Crystal & Space group & Case & Method & Remark & Result \\
\hline
Sr$_{2}$LaAg$_{6}$ & P6/mmm & - & SevenNet-0 (machine-learned potential) & without LO-TO splitting & highest zone-center phonon frequency 146 cm-1 \\
ZrPt6Ag & P4/mmm & neutral Pt-on-Ag antisite, 32-atom cell, from the pure elements & PET-MAD-S 1.6 (machine-learned potential) & - & formation energy 0.21 eV \\
Zr2Ni4InGa & P-3m1 & (10-10) surface, 7.2 Å film & DFT-HSE06 & - & calculated band gap 0.00 eV \\
Pt$_{3}$CuAl$_{2}$(110) surface & P4/mmm & d$_{slab}$ = 8.0 Å & DFT (LDA) & doubtful: it includes the strain energy of another functional's geometry & surface energy 1.92 J/m2 \\
Si-I & - & substitutional niobium impurity, 1 out of 32 & DFT-PBEsol & - & net spin moment of the cell 0.993 μB; largest spin moment on one atom 0.562 μB \\
La4Cu4O4SSe3 & P4mm & neutral S interstitial, 32-atom cell & DFT-HSE06 & - & largest shift of a host atom 1.042 Å \\
AgCuF$_{6}$(11-20) surface & R-3 & d$_{slab}$ = 5.2 Å & DFT-r2SCAN & - & surface energy 0.58 J/m2 \\
Sc$_{4}$BiAsSe$_{2}$ & P2/m & neutral selenium-site vacancy (site 2 of 2), 32-atom supercell & DFT-PBEsol & - & density of states within about 0.4 eV of the Fermi level 0.485 states/eV per atom \\
Ba₄TeSeI₂ & Cmmm & - & DFT-r2SCAN & - & density of states within about 0.4 eV of the Fermi level 0.395 states/eV per atom \\
V$_{2}$Se$_{5}$ & Pmmn & - & HSE06+D3 & - & volume 29.4 Å³/atom \\
TaGe(001) surface & P2$_{1}$3 & d$_{slab}$ = 5.1 Å & DFT-HSE06 & - & density of states within about 0.2 eV of the Fermi level 0.416 states/eV per atom \\
EuCoO3 & Pnma & (100) surface, 10.6 Å film & DFT-r2SCAN & doubtful & work function 5.06 eV \\
SnGeS$_{3}$ & P2$_{1}$/c & nanosheet, 1 layer thick & r2SCAN+rVV10 & - & ionization energy 5.90 eV \\
Co$_{2}$HfSi$_{2}$ & I4/mmm & calcium substituting for hafnium, 1 out of 5 & AM05 & - & density of states within about 0.4 eV of the Fermi level 0.568 states/eV per atom \\
CoIn$_{2}$ & - & (101)-oriented slab, ca. 8 Å thick, outermost cobalt exchanged for iron & DFT-PBEsol & - & net magnetic moment 0.36 μB/atom \\
Ti$_{4}$CdCu & Pmmn & - & PET-OMat-S (machine-learned potential) & - & shear modulus (Hill average) 45.54 GPa; Young's modulus (Hill average) 119.7 GPa; highest zone-centre vibration of the computed cell 306.2 cm⁻¹; Poisson's ratio (Hill average) 0.314; longitudinal speed of sound in a polycrystal 5.294 km/s; transverse speed of sound in a polycrystal 2.758 km/s \\
Cs$_{2}$RbScF$_{6}$(110) surface & Fm-3m & d$_{slab}$ = 9.9 Å & DFT-HSE06 & - & surface energy 0.28 J/m2 \\
SrIr$_{2}$Si$_{2}$(100) surface & P4/nmm & d$_{slab}$ = 8.3 Å & DFT-PBEsol & - & work function 3.82 eV \\
Pb$_{2}$CdSe$_{2}$Te & P-3m1 & - & WC & - & mean electron effective mass 0.20 m_e \\
SrMg2Au4Al & R-3m & neutral Al-on-Au antisite (13-fold site), 32-atom cell & DFT-PBEsol & - & density of states within about 0.4 eV of the Fermi level 0.355 states/eV per atom \\
Co3Zn & P4/mmm & - & DFT-PBEsol & - & volume 11.0 Å³/atom \\
Ga$_{4}$N$_{3}$P & Pmn2$_{1}$ & neutral nitrogen-site vacancy (site 2 of 2), 32-atom host supercell, chemical potentials taken from the elemental phases & DFT-HSE06 & doubtful: it includes the strain energy of another functional's geometry & formation energy 2.82 eV \\
Y3Ir & Pnma & (100) surface, 10.7 Å film & DFT-HSE06 & doubtful: it includes the strain energy of another functional's geometry & surface energy 1.30 J/m2 \\
Sr$_{2}$VN$_{3}$(001) surface & C2/c & d$_{slab}$ = 6.1 Å & DFT-PBEsol & - & surface energy 1.00 J/m2 \\
Cd2TeSe & P-4m2 & - & BLYP & doubtful: the gap is so narrow that the bands may be inverted & mean electron effective mass 0.03 m_e \\
Sr6Pt2Pd & - & (10-10) film, about 13 Å thick (on the ordered crystal's own axes), with Au for the outermost Pt & DFT-r2SCAN & - & work function 2.71 eV \\
SrHN(110) surface & I4mm & d$_{slab}$ = 10.6 Å & DFT-PBEsol & doubtful: the cell isn't fully relaxed & calculated band gap 1.10 eV \\
Mn$_{2}$Ni$_{4}$Zn$_{3}$ & C2/m & - & DFT-HSE06 & - & calculated band gap 0.00 eV \\
Y$_{3}$Al$_{2}$ & P4/mbm & neutral aluminum-site vacancy, 30-atom supercell & DFT-r2SCAN & - & density of states within about 0.4 eV of the Fermi level 1.053 states/eV per atom \\
α-V$_{2}$O$_{5}$(100) surface & - & d$_{slab}$ = 7.1 Å & DFT-r2SCAN & - & mean distance to the nearest neighbour 1.662 Å; distance between the film's outermost nuclei 5.898 Å; shortest distance between two atoms 1.576 Å \\
MgAg$_{2}$Cu & - & (110)-oriented slab, ca. 11 Å thick, outermost silver exchanged for gold & BEEF-vdW & - & work function 4.46 eV \\
Ta$_{3}$W$_{2}$Mo$_{2}$(010) surface & P-1 & d$_{slab}$ = 11.9 Å & r2SCAN+SOC & doubtful: a label or description may not fit the structure that was computed & work function 4.41 eV \\